## layered Ruddlesden-Popper perovskite Ba3Hf2O7, (001) epilayer with 0% biaxial strain, sp. gr. I4/mmm
r2SCAN+rVV10 results
remark: not checked against measurements
calculated band gap: 4.16 eV

## single Ti atom on unsupported graphene with one V_C point defect
HSE06+rVV10 on r2SCAN+rVV10 geometries results
remark: the same calculation in r2SCAN+rVV10 missed its lab check
E_ads at the most favorable site, referenced to the isolated atom, positive for binding: 7.65 eV
saddle-point energy for permeation relative to the free atom: -3.77 eV
energy of the most strongly bound site measured from the adatom state on the pristine sheet: -6.31 eV
energy change from an adatom on the pristine sheet to the transition state for crossing the sheet: -2.43 eV

## zinc-blende GaP in F-43m, Na_i migration, path: the lowest for long-range travel, charge +1
GGA-PBEsol results
remark: a rival form or path lies close; not checked against measurements
ΔP_min, lowest principal value of the transition-state elastic dipole tensor less the orientational average of the ground-state one (P > 0 for expansion): -3.6 eV
intermediate principal value of the saddle-point elastic dipole tensor relative to the orientation-averaged ground state (positive = expansive): 5.7 eV
maximum eigenvalue of the elastic dipole difference P_saddle − ⟨P_gs⟩, with ⟨ ⟩ the average over orientations (positive = expansive): 5.7 eV

## Si-site Ag at the (110) twin boundary in NiSi (MnP structure type), solute coverage of one atom per 0.68 nm²
RPBE results
remark: not checked against measurements; the fracture surfaces are metastable
Rice-Wang strengthening energy per solute atom (positive = strengthening, negative = embrittling), solute in its most stable site on either fracture surface: -0.87 eV